tetragonal LaNaRb₂F₆(100) slab [I4/m], 9.5 Å slab by GGA-PBEsol → VBM depth below vacuum 6.4 eV
tetragonal CuHfSc [I4mm], neutral Hfᵢ, 27-site supercell, all Δμ = 0 relative to the elemental phases by GGA-PBEsol → energy of formation 2.7 eV
tetragonal Zn₅AgSc₄ [P4/mmm], neutral Hᵢ, 40-site supercell, all Δμ = 0 relative to the elemental phases by PET-OMAD-S (machine-learned potential) → energy of formation -0.3 eV
rhombohedral Ir₃Sc₄ [R3̄m], Ti_Sc (7-fold site), 1 in every 16 substituted by HSE06 → substitution energy E_sub 0.1 eV
orthorhombic Sc₂SSe₂ [Immm], As_Se, dopant: As, 6.25% by GGA-PBEsol → calculated occupied-unoccupied gap 0.000 eV
TlAsTe2 [R3m], (11-20) surface, 8.3 Å film by HSE03 (remark: doubtful: it includes the strain energy of another functional's geometry) → surface energy γ 0.1 J/m^2
CrCoP [Pnma], (001) surface, 13.1 Å film by GGA-PBEsol → net spin moment 0.6 μ_B/atom
monoclinic GaIn₂Sb₃ [C2/m] by HSE06 (remark: doubtful: it includes the strain energy of another functional's geometry) → ΔHf 0.0 eV per atom
trigonal PtSc₆Te₂ [P31m], neutral Nᵢ, 27-site supercell, all Δμ = 0 relative to the elemental phases by r²SCAN → energy of formation -2.2 eV
BaAgZn2 [R3m], (11-20) surface, 11.2 Å film by r²SCAN+SOC → surface energy γ 0.7 J/m^2
rhombohedral ordered Hf₀.₂₅Ti₁.₇₅CN [R3m] by PET-OMat-S (machine-learned potential) → ΔHf -1.3 eV per atom
V3S2, Ti substituting for V (13-fold site) in a sheet, 6.67% Ti by HSEsol (remark: doubtful) → vacuum work function 4.3 eV